Calculations on KTi6S8 (P-3) with r²SCAN yield a Ti–S nearest-neighbor distance of 2.44 Å and a K–S nearest-neighbor distance of 3.28 Å.
With r²SCAN, we obtain for RbBeAsO4 (Pna2_1) a Be–O nearest-neighbor distance of 1.62 Å, an As–O nearest-neighbor distance of 1.67 Å and a Rb–O nearest-neighbor distance of 2.87 Å.
Calculations on (NH4)2FeF5·H2O (Pbcn) with r2SCAN+U+rVV10 yield a H–O nearest-neighbor distance of 0.99 Å, a N–H nearest-neighbor distance of 1.03 Å, a H–F nearest-neighbor distance of 1.53 Å and a Fe–F nearest-neighbor distance of 1.92 Å.
With r²SCAN, we obtain for Sr2Cu4InGe3 (P-4m2) a Cu–Ge nearest-neighbor distance of 2.46 Å, a Cu–In nearest-neighbor distance of 2.62 Å and a Sr–Ge nearest-neighbor distance of 3.26 Å.
With r2SCAN+rVV10, we obtain for GaC4N2H4Cl3 (C2/c) a C–H nearest-neighbor distance of 1.08 Å, a C–N nearest-neighbor distance of 1.33 Å, a Ga–Cl nearest-neighbor distance of 2.19 Å and a Ga–N nearest-neighbor distance of 2.19 Å.
Calculations on ScWO4 (Cmmm) with r2SCAN+U yield a W–O nearest-neighbor distance of 1.90 Å and a Sc–O nearest-neighbor distance of 2.10 Å.
Calculations on Er2Au (Pnma) with r²SCAN yield an Er–Au nearest-neighbor distance of 2.84 Å.
Calculations on Sc3Pd4In (R-3m) with r²SCAN yield a Sc–Pd nearest-neighbor distance of 2.73 Å and a Pd–In nearest-neighbor distance of 2.88 Å.
With r²SCAN, we obtain for Sc2Ni5AlB2 (P4/mbm) a Ni–B nearest-neighbor distance of 2.09 Å, a Sc–B nearest-neighbor distance of 2.52 Å and a Ni–Al nearest-neighbor distance of 2.55 Å.
With r²SCAN, we obtain for TlPb2OsO6 (P2_1/c) an Os–O nearest-neighbor distance of 1.87 Å, a Pb–O nearest-neighbor distance of 2.39 Å and a Tl–O nearest-neighbor distance of 2.67 Å.
Calculations on La2ZnSn (Fm-3m) with r²SCAN yield a La–Sn nearest-neighbor distance of 3.35 Å and a La–Zn nearest-neighbor distance of 3.35 Å.
Calculations on Zr12Co6In (Im-3) with r²SCAN yield a Zr–Co nearest-neighbor distance of 2.38 Å and a Zr–In nearest-neighbor distance of 3.21 Å.